Calculated properties

1. Co$_5$WTa$_2$ in #47: PBEsol near-Fermi-level density of states (DOS, window half-width ≈ 0.2 eV) 0.976 states/eV per atom
2. W3Si2 in P4/mbm, -2% biaxial strain in the (001) plane: HSE06 near-Fermi-level density of states (DOS, window half-width ≈ 0.2 eV) 0.369 states/eV per atom, half-trace of the in-plane stress tensor (compression negative) -7.323 GPa
3. titanium tritelluride (TiTe$_3$) in #11, -1.5% uniaxial strain parallel to [100]: r2SCAN+D3(BJ) near-Fermi-level density of states (DOS, window half-width ≈ 0.2 eV) 0.307 states/eV per atom, E$_{strain}$ 2.248 meV/atom, applied uniaxial stress (σ > 0 for tension) -1.732 GPa
4. 1T-niobium disulphide, -0.5% uniaxial strain parallel to [0001]: HSE06+D3(BJ) near-Fermi-level density of states (DOS, window half-width ≈ 0.2 eV) 0.466 states/eV per atom, mean Fermi velocity ⟨v$_F$⟩ 6.020 10⁵ m/s
5. RuBaGeO$_6$ in #149: r2SCAN near-Fermi-level density of states (DOS, window half-width ≈ 0.2 eV) 0.402 states/eV per atom, spin polarization around the Fermi energy 99.44 %, largest local magnetic moment (spin contribution) 1.424 μ_B
6. SnIn$_2$Ni$_6$Sb in #187: r2SCAN-L near-Fermi-level density of states (DOS, window half-width ≈ 0.2 eV) 0.592 states/eV per atom
7. CoLaAs in #109: r2SCAN near-Fermi-level density of states (DOS, window half-width ≈ 0.2 eV) 0.995 states/eV per atom, Hill shear modulus 39.98 GPa, Hill-averaged Young's modulus 106.7 GPa, elastic stiffness c11 152.8 GPa, elastic stiffness c12 77.14 GPa, elastic stiffness c13 84.38 GPa
8. Al$_2$Ni$_3$PdTi$_2$ in #156: r2SCAN-L (remark: doubtful: the average over energy may be far from the value at the Fermi level itself, and can even change the other way) near-Fermi-level density of states (DOS, window half-width ≈ 0.2 eV) 0.712 states/eV per atom
9. InFeHf$_2$ in #123: LDA near-Fermi-level density of states (DOS, window half-width ≈ 0.2 eV) 0.987 states/eV per atom
10. PuSe2 in P4/nmm, +1.5% biaxial strain in the (001) plane, other dimensions held: PBEsol near-Fermi-level density of states (DOS, window half-width ≈ 0.2 eV) 2.170 states/eV per atom, spin polarization around the Fermi energy 92.91 %, largest local magnetic moment (spin contribution) 4.797 μ_B, E$_{strain}$ 6.370 meV/atom, half-trace of the in-plane stress tensor (compression negative) 2.931 GPa
11. Ag$_5$ZrMg$_4$ in #123: WC near-Fermi-level density of states (DOS, window half-width ≈ 0.2 eV) 0.483 states/eV per atom
12. Sn$_2$TaSSe$_5$ in #156: r2SCAN+D3(BJ) near-Fermi-level density of states (DOS, window half-width ≈ 0.2 eV) 0.266 states/eV per atom
13. SnNi$_2$Co in #123: PBEsol near-Fermi-level density of states (DOS, window half-width ≈ 0.2 eV) 1.017 states/eV per atom, mean Fermi velocity ⟨v$_F$⟩ 1.715 10⁵ m/s, spin polarization around the Fermi energy -66.91 %, largest local magnetic moment (spin contribution) 0.772 μ_B
14. AuPtSe$_2$ in #10: LDA near-Fermi-level density of states (DOS, window half-width ≈ 0.2 eV) 0.272 states/eV per atom
15. Cr$_3$Mo$_2$ in #139: MS-B86bl near-Fermi-level density of states (DOS, window half-width ≈ 0.2 eV) 0.697 states/eV per atom
16. NiIr$_3$La$_2$P$_4$ in #115, strained +1.2% in shear between [110] and [001]: r2SCAN (remark: doubtful: the cell's symmetry or starting geometry may have kept it from a lower structure) near-Fermi-level density of states (DOS, window half-width ≈ 0.2 eV) 0.557 states/eV per atom, E$_{strain}$ 0.665 meV/atom